- orthorhombic YScCr2O8 in F222, #22: r2SCAN+U m*_DOS (electrons) 5.4 m₀, conduction-band effective DOS at room temperature 3.2e+20 cm⁻³, CB1–CB2 separation within the CBM spin channel 0.32 eV, exchange splitting between the conduction band minima of the two spin channels 0.61 eV, effective hole mass 4.2 m₀, density of states effective mass of holes 4.0 m₀
- rhombohedral Ca2Rh2Zn15 in R-3m, #166: DFT (r2SCAN) formation energy from the elements -0.3 eV per atom
- tetragonal Ta3Ru4Zn in P4/mmm, #123: DFT (r2SCAN) bare Drude plasma energy 3.43 eV, minimum unscreened plasma energy over polarizations 3.33 eV, lowest plasmon energy 16.47 eV, solar absorptance at zero transmittance 45 %, daylight transmission at 10 nm thickness 15 %, hyperbolic window width 0.00 eV
- monoclinic RbSnCl2F in P21/m, #11, 119Sn Mössbauer spectrum: r2SCAN+rVV10 Sn Mössbauer isomer shift with respect to CaSnO3 or SnO2 3.67 mm/s, QS(Sn) 1.61 mm/s, principal EFG component V_zz at the Sn site -19.3 ×10²¹ V/m², asymmetry parameter η of the Sn EFG tensor 0.18
- tetragonal CdZn(SCN)4 in I-4, #82: DFT (r2SCAN) mean Bader atomic volume of cadmium 19.8 Å3, mean Bader atomic volume of zinc 11.2 Å3, mean Bader atomic volume of carbon 11.5 Å3, mean Bader atomic volume of nitrogen 20.4 Å3, mean Bader atomic volume of sulfur 30.1 Å3
- NiRh3 in P4/mmm: DFT (r2SCAN) interband imaginary permittivity ε″ at 3 eV 15, interband imaginary permittivity ε″ at 5 eV 4.1
- Sc4Ir2Pd in R-3m: DFT (r2SCAN) G 50.2 GPa, Young modulus 133 GPa, Poisson coefficient 0.33, density ρ 8.44 g/cc, hydrostatic bulk modulus 128 GPa, universal anisotropic index 0.46
- orthorhombic SrCaCdAsP in Cmc21, #36: hybrid DFT (HSE06) calculated band gap 1.6 eV
- Ba2SrMg3 in P4/mmm: DFT (r2SCAN) principal EFG component V_zz at the Ba site -1.55 ×10²¹ V/m², asymmetry parameter η of the Ba EFG tensor 0.00, Ba quadrupolar coupling magnitude 8.83 MHz, highest ν_NQR(Ba) 4.42 MHz, principal EFG component V_zz at the Sr site 1.56 ×10²¹ V/m², asymmetry parameter η of the Sr EFG tensor 0.00
- L10 MnGa: DFT (r2SCAN) mean Bader atomic volume of manganese 12.6 Å3, mean Bader atomic volume of gallium 15.6 Å3
- orthorhombic Cr2O2ClF in Pmm2, #25: r2SCAN+U+rVV10 shifted to the HSE06 gap long-wavelength refractive index 1.99, ion-clamped dielectric constant 3.96, refractive index n (λ = 589 nm) 2.05, long-wavelength Δn 0.103, birefringence Δn at 589 nm 0.113, ν_d 24
- rhombohedral NaZr2(AsO4)3 in R-3c, #167: r2SCAN shifted to the HSE06 gap long-wavelength refractive index 1.69, ion-clamped dielectric constant 2.86, refractive index n (λ = 589 nm) 1.71, long-wavelength Δn 0.007, birefringence Δn at 589 nm 0.006, ν_d 45
- Ca2Ni3PtSn4 in P-4m2: DFT (r2SCAN) interband imaginary permittivity ε″ at 3 eV 7.7, interband imaginary permittivity ε″ at 5 eV 6.7
- La3ZnN in P4/mbm: r2SCAN+rVV10 N quadrupolar coupling magnitude 0.165 MHz, highest ν_NQR(N) 0.124 MHz
- orthorhombic GeTaS3 in Pnma, #62: r2SCAN+rVV10 N(E_F) including spin-orbit coupling 0.32 per eV per atom
- orthorhombic Nb4SiTe4 in Pbam, #55: r2SCAN+rVV10 occupied Te 5p band center relative to the Fermi level -2.65 eV
- CaSnTe2 in P4/mmm: r2SCAN+rVV10 dE_g/dP -53.8 meV/GPa, calculated hydrostatic deformation potential of the gap (dE_g/dlnV) 2.39 eV, calculated volume deformation potential of the minimum direct band gap 2.39 eV, hydrostatic bulk modulus 44.4 GPa
- La3Cu4P4 in Immm: DFT (r2SCAN) density ρ 6.57 g/cc
- La3AlGe in Fmmm: DFT (r2SCAN) mean Bader atomic volume of lanthanum 26.4 Å3, mean Bader atomic volume of aluminum 32.2 Å3, mean Bader atomic volume of germanium 31.9 Å3
- monoclinic CoPd3Cu in C2/m, #12: DFT (r2SCAN) formation energy from the elements 0.0 eV per atom
- orthorhombic ZnSbI in Cmcm, #63: r2SCAN+rVV10 atomic volume 34 Å3/atom
- tetragonal Ti12CoZn3 in P4/mmm, #123: DFT (r2SCAN) calculated band gap 0.0 eV
- orthorhombic CePd2Ge in Pnma, #62: DFT (r2SCAN) Ge quadrupolar coupling magnitude 23.7 MHz, highest ν_NQR(Ge) 3.61 MHz
- monoclinic Ca3Pd4Zn2 in C2/m, #12: DFT (r2SCAN) hyperbolic window width 0.00 eV, average interband dielectric loss factor ε″ over the 800–2500 nm band 28
- hexagonal SrAl2As2 in P63/mmc, #194: DFT (r2SCAN) energy separation between the two highest valence bands 1.25 eV
- trigonal Sr2CdZnO2S2 in P3m1, #156: DFT (r2SCAN) atomic volume 20 Å3/atom
- FrSr(BH4)3 in P21212: DFT (r2SCAN) formation energy from the elements -0.5 eV per atom
- Y2NiGeO6 in P21/c: r2SCAN+U 4p orbital population per Ge atom (occupied states) 0.9, normalized first moment of the occupied Ge 4p projected density of states about the VBM -4.75 eV, 2p orbital population per O atom (occupied states) 5.0, normalized first moment of the occupied O 2p projected density of states about the VBM -2.51 eV
- DyTl in Pm-3m: DFT (r2SCAN) lightness in the CIE L*a*b* color space 84, a* -2, CIELAB b* 0.00, CIELAB chroma C* 2
- trigonal ScAgAu2Al2 in P-3m1, #164: DFT (r2SCAN) bare Drude plasma energy 5.52 eV, minimum unscreened plasma energy over polarizations 5.42 eV, lowest plasmon energy 12.41 eV, plasmonic figure of merit −ε′/ε″ at 633 nm 0.37, solar absorptance at zero transmittance 35 %, daylight transmission at 10 nm thickness 30 %
- La2Ag3Al5 in Ibam: DFT (r2SCAN) orbital-resolved DOS at E_F for La 5d (eV⁻¹ per La atom) 1.00, orbital-resolved DOS at E_F for La 4f (eV⁻¹ per La atom) 0.073, orbital-resolved DOS at E_F for Ag 4d (eV⁻¹ per Ag atom) 0.074, orbital-resolved DOS at E_F for Al 3p (eV⁻¹ per Al atom) 0.35
- orthorhombic Pb3TcO6 in Cmc21, #36: r2SCAN+rVV10 6s orbital population per Pb atom (occupied states) 1.8, normalized first moment of the occupied Pb 6s projected density of states about the VBM -7.11 eV, 6p orbital population per Pb atom (occupied states) 1.0, normalized first moment of the occupied Pb 6p projected density of states about the VBM -4.30 eV, 4d orbital population per Tc atom (occupied states) 4.5, normalized first moment of the occupied Tc 4d projected density of states about the VBM -6.33 eV